Q: What does r2SCAN+rVV10 give for a shorted capacitor of polar (Pca21) Hf0.5Zr0.5O2 (001) between Ti-ended TiN(111) electrodes (8 cation planes thick, ordered alloy, rock-salt TiN strained to fit the film, abrupt single-domain model, polarization counted from cubic fluorite, with 1/2 O removed for each outermost cation at its top interface, polarized toward the top interface, at the interface that the polarization points toward) (remark: not checked against measurements; the film became distorted at an interface; the film reconstructed here)?
A: The areal density of contacts from the film's O to the electrode's Ti is 11.4 per nm², the shortest length of contacts from the film's O to the electrode's Ti is 2.08 Å, the mean length of contacts from the film's O to the electrode's Ti is 2.19 Å, the areal density of contacts from the film's Zr to the electrode's Ti is 13.9 per nm², the shortest length of contacts from the film's Zr to the electrode's Ti is 2.88 Å and the mean length of contacts from the film's Zr to the electrode's Ti is 3.30 Å.

Task: estimate the r2SCAN+rVV10 result for a ferroelectric Pca2_1 HfO2(001) film sandwiched between Ti-terminated TiN(111) electrodes under short-circuit conditions (6 cation planes thick, rock-salt TiN strained to fit the film, abrupt single-domain model, polarization counted from cubic fluorite, at the interface that the polarization points away from) (remark: not checked against measurements).
Answer: areal density of contacts from the film's O to the electrode's Ti 22.9 per nm², shortest length of contacts from the film's O to the electrode's Ti 2.07 Å, mean length of contacts from the film's O to the electrode's Ti 2.16 Å, areal density of contacts from the film's Hf to the electrode's Ti 26.7 per nm², shortest length of contacts from the film's Hf to the electrode's Ti 2.92 Å and mean length of contacts from the film's Hf to the electrode's Ti 3.43 Å